ZrNbCN [P4/nmm, no. 129], spin-orbit: if heavy
functional: isotropic Eliashberg theory in r²SCAN
superconducting temperature by isotropic Eliashberg theory: 20.4 K

Ta₃N(11-26) slab [R-3c, no. 167]
functional: r2SCAN
work function: 3.91 eV

Sc₂ZrMo₂C₅ [R3m, no. 160]
functional: isotropic Eliashberg theory in PBEsol
superconducting temperature by isotropic Eliashberg theory: 17.6 K

BeTe [F-43m, no. 216], temperature: 900, bands: hse06, carriers: electrons, doping: 19
functional: perturbation theory (r²SCAN)
electronic permittivity, as AMSET was given it: 6.9

Cs₃AsTe₃ [R3m, no. 160]
functional: r²SCAN+rVV10
net moment: 0.00 μB/atom

Cu₅Te₄ [P3m1, no. 156]
functional: r2SCAN
net moment: 0.00 μB/atom

(NO)F·4HF(121) slab [Cc, no. 9]
functional: r²SCAN+rVV10
surface energy: 0.18 J/m2

GaAl₄P₅ [Cm, no. 8]
functional: HSE06
energy of formation: -0.69 eV/atom

NbNF [P4/mmm, no. 123]
functional: r2SCAN
contrast of the reflectance between polarisations at 633 nm: 83 points
mean ε2 of the transitions between bands from 800 to 2500 nm: 4.0
mean absorption of a small sphere in water from 700 to 1350 nm: 13.5 μm² per μm³
mean absorption of a small sphere in water from 400 to 700 nm: 30.2 μm² per μm³

TlTaO2F2 [P21/c]
functional: HSE06
computed least direct gap: 4.67 eV

Cu3Ge18O32 [Pm]
functional: r2SCAN
volume: 10.0 Å³/atom

FeCoNi₆(331) slab [Fm-3m, no. 225]
functional: r2SCAN
surface energy: 2.53 J/m2

ThCr2Si2-type BaCu₂S₂, element: Ba
functional: r²SCAN, harmonic
root-mean-square displacement of Ba along one axis at 298 K by r2SCAN: 0.109 Å

Y3InC2 [Pmmn]
functional: r2SCAN
net moment: 0.00 μB/atom

GeAs [P4/m, no. 83], spin-restricted
functional: r2SCAN
energy of formation: -0.04 eV/atom

Mg₄HgCd₂ZnSb₁₆ [P1, no. 1]
functional: r²SCAN+rVV10
lattice thermal conductivity along a at 300 K by the Boltzmann equation in r2SCAN: 0.31 W/(m K)
lattice thermal conductivity along b at 300 K by the Boltzmann equation in r2SCAN: 0.37 W/(m K)
lattice thermal conductivity along c at 300 K by the Boltzmann equation in r2SCAN: 0.56 W/(m K)
free path beyond which half of the heat is carried at 300 K by the Boltzmann equation in r2SCAN: 6.6 nm
mean lattice thermal conductivity with one isotope of each element at 300 K by the Boltzmann equation in r2SCAN: 0.41 W/(m K)
share of the heat-carrying phonons' scattering that is by four-phonon collisions at 300 K by the Boltzmann equation in r2SCAN: 29.1 %

CaPd₂In [Fm-3m, no. 225]
functional: r2SCAN
mean ε2 of the transitions between bands from 800 to 2500 nm: 13.0
mean absorption of a small sphere in water from 700 to 1350 nm: 4.5 μm² per μm³
mean absorption of a small sphere in water from 400 to 700 nm: 36.1 μm² per μm³

Cs₆BeBi₂Te [R-3m, no. 166]
functional: r²SCAN+rVV10
energy of formation: -0.67 eV/atom

MgAl₂SiN₄ [Pmn2₁, no. 31]
functional: HSE06
computed band gap: 5.68 eV

SrBiFeTiO6 [R3]
functional: r²SCAN+U
remark: without LO-TO splitting
top optical phonon: 759 cm-1

CsIn₂SbAs [Pmmn, no. 59]
functional: PBEsol
density: 5.59 g/cm³
energy above competing phases: 27 meV/atom
states at Fermi level: 0.17 per eV per atom

VCrAlGe [F-43m, no. 216]
functional: r2SCAN
density: 5.71 g/cm³
energy above competing phases: 167 meV/atom
cohesive energy: 4.02 eV/atom
states at Fermi level: 0.36 per eV per atom

Mg₆ZnBe₅Si₆O₂₄ [P1, no. 1]
functional: r2SCAN
energy of formation: -2.95 eV/atom

NaSi2N3 [Cmc21], gap: HSE06, wavelength: 589, thickness: 500
functional: an independent-particle absorption spectrum (r²SCAN+rVV10, shifted to HSE06's gap)
computed height of the onset of absorption above the band gap: 0.78 eV
refractive index at 589 nm: 1.96
birefringence at 589 nm: 0.057